Simulation summary

Formula	Symmetry	Theory	Result
tetragonal BaMg2PtAu	I4mm	r2SCAN	elastic shear modulus 22.3 GPa; Young modulus 59.5 GPa; transverse contraction ratio 0.33; D_calc 8.03 g/cc; bulk modulus −V(∂P/∂V) 58.5 GPa; elastic anisotropy index Aᵁ 0.08
monoclinic LaY4As5	C2/m	HSE06	calculated band-gap energy 0.0 eV